Calculated properties

Calculations on GaLiK2F6 (Fm-3m) with revTPSS yield a theoretical band-gap energy of 6.78 eV.

With SevenNet-0 (machine-learned potential), we obtain for Pt3Mo (Pmmn) a minimum optical phonon frequency ω_min at the Γ point (imaginary modes negative) of 60.38 cm^-1.

Calculations on Cd2SiS4 (I-42m) (+3% uniaxial strain along [100], other dimensions held) with HSE06 yield a theoretical minimum direct energy gap of 3.462 eV.

With OFR2, we obtain for In2SrP2 (R-3m) an effective mass of electrons of 0.08 m_0.

Calculations on MoW2N3 (Cm) with TASK yield a N(E) within ~0.2 eV of E_F of 0.479 states/eV per atom.

With r²SCAN, we obtain for Lu2BiSbO6 (R3) (-1% biaxial strain in the (0001) plane) a mean atomic volume of 16.3 Å³/atom.

With r2SCAN+rVV10, we obtain for Sn2ReMoS8 (P3m1) (remark: doubtful: differences from other cells or methods may come from unequal k-meshes, smearings or other settings) a minimum optical phonon frequency ω_min at the Γ point (imaginary modes negative) of -41.53 cm^-1.

With PBEsol, we obtain for Sc4Ga3N7 (R-3m) an orientationally averaged effective hole mass (harmonic average) of 0.547 m_0, a shear modulus (VRH average) of 137.4 GPa, a polycrystalline Young's modulus (Hill) of 340.2 GPa, a c11 of 428.8 GPa and a c12 of 124.3 GPa.